DFT results

rev-vdW-DF2 run on atomic I adsorbate on the Si-terminated PtSi(011) slab (axis setting b < a < c) finished: change in zero-point energy upon adsorption = 0.02 eV, q_Bader(ads) = -0.43 e, ΔΦ_ads at an area of 1.58 nm² per adsorbate = 0.01 eV, ω_max of the adsorbate (harmonic) = 142 cm^-1
rev-vdW-DF2 run on SiH3CH3 on the mixed nickel/silicon-terminated NiSi (111) surface finished: change in zero-point energy upon adsorption = -0.01 eV, q_Bader(ads) = 0.00 e, ΔΦ_ads at an area of 1.16 nm² per adsorbate = -0.42 eV, ω_max of the adsorbate (harmonic) = 3019 cm^-1
rev-vdW-DF2 run on Cu(111) with adsorbed AlH3 (remark: some starts fell apart, so it may be short-lived) finished: change in zero-point energy upon adsorption = 0.07 eV, q_Bader(ads) = 0.28 e, ΔΦ_ads at an area of 0.9 nm² per adsorbate = 0.01 eV, ω_max of the adsorbate (harmonic) = 1901 cm^-1
rev-vdW-DF2 run on atomic I adsorbed on Al-terminated Al3Ti(110) finished: change in zero-point energy upon adsorption = 0.01 eV, q_Bader(ads) = -0.71 e, ΔΦ_ads at an area of 1.4 nm² per adsorbate = 0.14 eV, ω_max of the adsorbate (harmonic) = 104 cm^-1
rev-vdW-DF2 run on Mo(N(CH3)2)4 adsorbed on Mo(321) (remark: some starts fell apart, so it may be short-lived) finished: change in zero-point energy upon adsorption = 0.02 eV, q_Bader(ads) = -0.88 e, ΔΦ_ads at an area of 1.67 nm² per adsorbate = -1.08 eV, ω_max of the adsorbate (harmonic) = 3084 cm^-1
rev-vdW-DF2 run on Rh(111) with adsorbed CH3CH2CHCH2 finished: change in zero-point energy upon adsorption = -0.05 eV, q_Bader(ads) = -0.10 e, ΔΦ_ads at an area of 1.01 nm² per adsorbate = -0.83 eV, ω_max of the adsorbate (harmonic) = 3018 cm^-1
rev-vdW-DF2 run on W(110) with adsorbed C6H6 finished: change in zero-point energy upon adsorption = -0.1 eV, q_Bader(ads) = -0.97 e, ΔΦ_ads at an area of 1.14 nm² per adsorbate = -0.75 eV, ω_max of the adsorbate (harmonic) = 3076 cm^-1
rev-vdW-DF2 run on Al(CH3)Cl2 adsorbed on Al-terminated θ-CuAl2(001) finished: change in zero-point energy upon adsorption = 0.01 eV, ΔΦ_ads at an area of 1.46 nm² per adsorbate = 0.22 eV, ω_max of the adsorbate (harmonic) = 3012 cm^-1
rev-vdW-DF2 run on chd adsorbed on Mo/N-terminated β-Mo2N(001), chd: 1,3-cyclohexadiene finished: change in zero-point energy upon adsorption = -0.04 eV, q_Bader(ads) = -0.88 e, ΔΦ_ads at an area of 1.08 nm² per adsorbate = -0.32 eV, ω_max of the adsorbate (harmonic) = 3033 cm^-1
rev-vdW-DF2 run on PH3 adsorbed on Si-terminated tetragonal MoSi2(112) finished: change in zero-point energy upon adsorption = 0.07 eV, q_Bader(ads) = 0.02 e, ΔΦ_ads at an area of 1.24 nm² per adsorbate = -0.84 eV, ω_max of the adsorbate (harmonic) = 2368 cm^-1
rev-vdW-DF2 run on SiBr3Cl on Si-terminated C54-TiSi2(111) finished: change in zero-point energy upon adsorption = 0.02 eV, q_Bader(ads) = -0.04 e, ΔΦ_ads at an area of 1.36 nm² per adsorbate = -0.05 eV, ω_max of the adsorbate (harmonic) = 561 cm^-1
rev-vdW-DF2 run on adsorbed Al(CH3CH(CH3)O)(C2H5)2 on γ-TiAl(110) with Al termination (remark: some starts fell apart, so it may be short-lived) finished: change in zero-point energy upon adsorption = 0.01 eV, q_Bader(ads) = -1.03 e, ΔΦ_ads at an area of 1.37 nm² per adsorbate = -0.47 eV, ω_max of the adsorbate (harmonic) = 3014 cm^-1
rev-vdW-DF2 run on Al(CH3)2F adsorbed on Al/Rh-terminated RhAl(110) finished: change in zero-point energy upon adsorption = 0.03 eV, q_Bader(ads) = 0.10 e, ΔΦ_ads at an area of 1.01 nm² per adsorbate = -0.22 eV, ω_max of the adsorbate (harmonic) = 3014 cm^-1
rev-vdW-DF2 run on NH3 adsorption on Ni-terminated δ-Ni2Si(100), axes ordered b < a < c finished: change in zero-point energy upon adsorption = 0.11 eV, q_Bader(ads) = 0.14 e, ΔΦ_ads at an area of 1.05 nm² per adsorbate = -1.04 eV, ω_max of the adsorbate (harmonic) = 3456 cm^-1
rev-vdW-DF2 run on CH3NCCH2 adsorbed on Sc/Si-terminated ScSi(010) (axes c < a < b) finished: change in zero-point energy upon adsorption = 0.02 eV, q_Bader(ads) = -1.81 e, ΔΦ_ads at an area of 1.16 nm² per adsorbate = -0.02 eV, ω_max of the adsorbate (harmonic) = 3082 cm^-1
rev-vdW-DF2 run on Al[MeC(NiPr)2]Cl2 adsorbed on AlCo-terminated CoAl(110), iPr-amd: N,N'-diisopropylacetamidinate (remark: the program warned about an electronic state) finished: change in zero-point energy upon adsorption = -0.04 eV, q_Bader(ads) = -0.27 e, ΔΦ_ads at an area of 1.6 nm² per adsorbate = -0.73 eV, ω_max of the adsorbate (harmonic) = 3152 cm^-1